First-principles data

Sc2MoO6 [P4_2/mnm, tetragonal] by Boltzmann equation in r2SCAN -> coherence fraction κC/(κP + κC) at 300 K from r2SCAN BTE calculations 11.44 %, ratio of largest to smallest principal lattice thermal conductivity at 300 K from the phonon Boltzmann equation at the r²SCAN level 1.04, lattice thermal conductivity along the least conductive direction at 300 K (r2SCAN) 7.00 W/m-K, r2SCAN BTE mode-averaged phonon linewidth normalized by frequency at 300 K 3.85 %, κl,avg (300 K, phonon BTE, r2SCAN) 7.13 W/m-K